* wurtzite AlN (space group P63mc): r²SCANh (remark: the highest polar mode's) νTO(Γ) 684 cm^-1; vs measured: zone-centre TO phonon = 673 cm⁻¹ (wurtzite, E1, low temperature, first-order Raman scattering)
* brucite Mg(OH)2: revPBE (remark: the highest polar mode's) νTO(Γ) 3793 cm^-1
* Na2Ti3O7 (space group P2_1/m, No. 11): DFT-PBE (remark: the highest polar mode's) νTO(Γ) 871 cm^-1
* Al2W3O12 (space group Pbcn, No. 60): DFT-PBEsol (remark: the highest polar mode's) νTO(Γ) 1038 cm^-1
* RbCoF3 (space group Pm-3m, No. 221): revPBE (remark: the highest polar mode's) νTO(Γ) 289 cm^-1
* rock-salt SrSe: RPBE νTO(Γ) 117 cm^-1; vs measured: zone-centre TO phonon = 141 cm⁻¹
* KTaO3 (space group Pm-3m, No. 221): BEEF-vdW (remark: the highest polar mode's) νTO(Γ) 496 cm^-1
* bismuthinite (Bi2S3) (space group Pnma, No. 62): r²SCAN0 (remark: the highest polar mode's) νTO(Γ) 325 cm^-1
* rock-salt RbBr: vdW-DF2 νTO(Γ) 90.2 cm^-1; vs measured: zone-centre TO phonon = 88 cm⁻¹ (infrared reflectivity oscillator fit)
* KF (space group Fm-3m, No. 225): PBE+D3 νTO(Γ) 183 cm^-1; vs measured: zone-centre TO phonon = 190 cm⁻¹ (cubic)
* zinc-blende BP (space group F-43m, No. 216): vdW-DF3-opt2 νTO(Γ) 803 cm^-1; vs measured: zone-centre TO phonon = 799 cm⁻¹ (zincblende, 298 K, Raman scattering)
* perovskite KCoF3: r²SCAN+U (remark: the highest polar mode's) νTO(Γ) 217 cm^-1
* wurtzite CdS (space group P63mc): PBE+D3 (remark: the highest polar mode's) νTO(Γ) 235 cm^-1; vs measured: zone-centre TO phonon = 29.9 meV (wurtzite, 300 K, E1)
* rock-salt NaBr (space group Fm-3m, No. 225): B3LYP νTO(Γ) 115 cm^-1; vs measured: zone-centre TO phonon = 133 cm⁻¹ (table mostly at 300 K)
* SbSeI (space group Pnma): BLYP (remark: it relaxed far from the starting structure; the highest polar mode's) νTO(Γ) 213 cm^-1
* rock-salt RbCl (space group Fm-3m): RPBE νTO(Γ) 83.6 cm^-1; vs measured: zone-centre TO phonon = 118 cm⁻¹ (single crystal, far-infrared absorption)
* Ca(OH)2 (space group P-3m1): DFT (LDA) (remark: the highest polar mode's) νTO(Γ) 3626 cm^-1
* CsCl-type TlBr (space group Pm-3m, No. 221): OFR2 νTO(Γ) 38.1 cm^-1; vs measured: zone-centre TO phonon = 43 cm⁻¹ (table mostly at 300 K)
* rock-salt LaS (space group Fm-3m): SCAN νTO(Γ) 257 cm^-1
* GdFeO3 (space group Pnma): hybrid DFT (HSE06) (remark: the highest polar mode's) νTO(Γ) 544 cm^-1
* zinc-blende GaP (space group F-43m): r²SCANh νTO(Γ) 364 cm^-1; vs measured: zone-centre TO phonon = 367 cm⁻¹ (300 K)
* RbClO3 (space group R3m, No. 160): r²SCAN+rVV10 (remark: the highest polar mode's) νTO(Γ) 942 cm^-1
* zinc-blende ZnS (space group F-43m, No. 216): revTPSS νTO(Γ) 265 cm^-1; vs measured: zone-centre TO phonon = 271 cm⁻¹ (cubic, 298 K, Raman scattering)
* rock-salt BaSe (space group Fm-3m): SCAN νTO(Γ) 107 cm^-1; vs measured: zone-centre TO phonon = 100 cm⁻¹